Calculated properties

Formula & Space group & System & Theory & Remark & Result \\
\hline
SrCaPt3Zn & R3m, No. 160 & at 15 GPa & r²SCAN & without LO-TO splitting & highest phonon wavenumber at q = 0 (without LO–TO splitting) 282 cm^-1 \\
TaSc2Ru3 & P4/mmm, No. 123 & - & SCAN & - & theoretical E_g 0.00 eV \\
Ga5Sb3N6As2 & P3m1 & on the lattice of Ga5Al3N6As2 & r²SCAN & - & frequency of the lowest Γ-point optical mode (negative values denote imaginary frequencies) -45.40 cm^-1 \\
Zn3Al & I4/mmm, No. 139 & - & PET-OMAD-S (machine-learned potential) & without LO-TO splitting & highest phonon wavenumber at q = 0 (without LO–TO splitting) 246 cm^-1 \\
V2Pd & P4/nmm, No. 129 & - & r²SCAN+D3(BJ)-ATM+SOC & - & ΔE_f -0.19 eV/atom \\
Cs2SeF2Br2Cl2 & Fmmm, No. 69 & - & r²SCAN+D3(BJ)-ATM & - & static dielectric constant 7.4 \\
NaNiO2 & P2_1/c, No. 14 & +4.5% shear strain between [100] and [010] & PBEsol+DMFT & - & largest local d moment surviving at long times in the paramagnet 0.998 Bohr magnetons; largest instantaneous d-shell moment m_inst 1.370 Bohr magnetons \\
Y2IrIn & P4/mmm, No. 123 & - & GGA-PBEsol & without LO-TO splitting & highest phonon wavenumber at q = 0 (without LO–TO splitting) 185 cm^-1 \\